| crystal | symmetry | system | method | remark | density of states within about 0.4 eV of the Fermi level [states/eV per atom] |
|---|---|---|---|---|---|
| PdAu | R-3m | - | r2SCAN meta-GGA | doubtful | 0.594 |
| CuPt-ordered GaAs₀.₅Sb₀.₅ | R3m | P-for-As substitution, 1 in 7 | DFT (PBE) | doubtful | 0.040 |
| MnP-type NiGe | - | Al-for-Ge substitution, 1 in 16 | DFT-LDA | - | 0.336 |
| orthorhombic Nb1 O8 Ti3 | Pmm2 | neutral O vacancy defect (site 6 of 6), 24-atom cell | r2SCAN meta-GGA | - | 0.467 |